{"compound": "intermetallic CaMg₂Ag₂Sn₂", "space_group": "R3̄m", "method": "DFT-r2SCAN", "imaginary part of the interband dielectric function at 3 eV": 23, "imaginary part of the interband dielectric function at 5 eV": 4.1}
{"compound": "C₆H₁₂N₁₀O₃", "space_group": "P1̄", "method": "r²SCAN + spin-orbit coupling", "bandgap (r2SCAN, SOC included) [eV]": 4.09}
{"compound": "intermetallic ScAu₃", "space_group": "Pmmn", "method": "DFT-r2SCAN", "volume [Å³ per atom]": 18}
{"compound": "ordered Ba₀.₅Sr₀.₅AlSi", "space_group": "P3̄m1", "method": "DFT-r2SCAN", "reflection dip wavelength λ_dip [nm]": 740, "reflectance R(λ_dip) [%]": 26}